## trigonal GaAlB$_4$N$_6$ [P3m1, #156], Si$_{B}$ defect (site 3 of 4), x_Si = 6.25%
r2SCAN+rVV10 results
total spin moment per cell: 1 μ_B
maximum atom-resolved spin moment: 0.089 μ_B

## Hf3ZrO8 [Amm2], La substituting for Hf (site 2 of 2), 1 in 6
PBEsol results
total spin moment per cell: 1 μ_B
maximum atom-resolved spin moment: 0.342 μ_B

## Co3InSnS2 [R-3m], neutral Co-on-In antisite, 28-atom cell
PBE results
total spin moment per cell: 3.988 μ_B
maximum atom-resolved spin moment: 2.278 μ_B

## thortveitite-type scandium disilicate, Ti$_{Sc}$ defect, 1 of 10 replaced
r2SCAN results
total spin moment per cell: 1 μ_B
maximum atom-resolved spin moment: 0.725 μ_B

## tetragonal ordered AlP$_{0.75}$As$_{0.25}$ [P-4m2, #115], Ge$_{P}$ defect (site 2 of 2), +1.5% biaxial strain in the (001) plane, 1/12 doping
BLYP results
remark: doubtful
total spin moment per cell: 0.296 μ_B
maximum atom-resolved spin moment: 0.070 μ_B

## trigonal WMo$_3$Se$_6$Te$_2$ [P3m1, #156], Bi$_{Te}$ defect (site 1 of 2), 1 of 6 replaced
PBE results
remark: doubtful
total spin moment per cell: 0.302 μ_B
maximum atom-resolved spin moment: 0.045 μ_B

## InGaAl2O6 [R3], neutral Ga vacancy, 40-atom cell
AM05 results
total spin moment per cell: 3 μ_B
maximum atom-resolved spin moment: 0.406 μ_B

## trigonal ordered AlSe$_{0.75}$S$_{0.25}$ [P3m1, #156], Zn$_{Al}$ defect (site 2 of 4), 1 of 16 replaced
PBE+D3(BJ) results
remark: doubtful: the moment doesn't fit the electron count, so bands are partly filled on this k-mesh
total spin moment per cell: 0.556 μ_B
maximum atom-resolved spin moment: 0.024 μ_B

## low quartz (silica), B$_{Si}$ defect, 1 of 9 replaced
PBEsol results
total spin moment per cell: 1 μ_B
maximum atom-resolved spin moment: 0.239 μ_B

## zinc-blende aluminum nitride, neutral Va$_{N}$ defect, 32-atom supercell
PBEsol results
remark: doubtful
total spin moment per cell: 0.000 μ_B
maximum atom-resolved spin moment: 0.000 μ_B

## trigonal CdZnSSe [P3m1, #156], In$_{Zn}$ defect (next to 4 S), x_In = 12.5%
PBE+D3 results
remark: doubtful: the moment doesn't fit the electron count, so bands are partly filled on this k-mesh
total spin moment per cell: 0.634 μ_B
maximum atom-resolved spin moment: 0.106 μ_B

## willemite-II silicon nitride [I-43d, #220], neutral Va$_{N}$ defect, 28-atom supercell
PBEsol results
total spin moment per cell: 1 μ_B
maximum atom-resolved spin moment: 0.093 μ_B

## monoclinic MgZn$_2$O$_3$ [C2/m, #12], neutral Va$_{Zn}$ defect (site 2 of 2), 24-atom supercell
WC results
total spin moment per cell: 1.982 μ_B
maximum atom-resolved spin moment: 0.203 μ_B

## triclinic NaH$_2$As$_3$O$_9$ [P-1, #2], neutral Va$_{As}$ defect (site 1 of 3), 30-atom supercell
PBEsol results
total spin moment per cell: 3 μ_B

## SrCaW2O8 [I-4], Ta substituting for W (site 1 of 2), 1 in 4
PBE results
total spin moment per cell: 1 μ_B
maximum atom-resolved spin moment: 0.155 μ_B

## orthorhombic Cd$_2$GaTaP$_4$ [Pmm2, #25], Ge$_{P}$ defect (next to 2 Cd and 2 Ta), 1 of 16 replaced
PBE results
remark: doubtful
total spin moment per cell: 0.979 μ_B